Computed values

Calculations on a surface O atom (bonded to Si, and to Mo of the adsorbate; 0.4 Å below the adsorbate-free surface's top heavy atom) beside the adsorbed product of the step O-H* + MoCl5 → O-MoCl4* + HCl on hydroxylated α-cristobalite SiO2(101) (single silanols, 4.9 OH/nm²) (at a coverage of 0.61/nm²) with HSE06 ΔSCF on r2SCAN+rVV10 geometries (remark: its lab check passed, but had no case like this; the product may have lower forms) yield a core-level O 1s binding energy (from the vacuum level of the adsorbate-free surface, calibrated to one measured line) of 538.61 eV and a core-level O 1s binding-energy shift (relative to the substrate's own line) of 0.66 eV.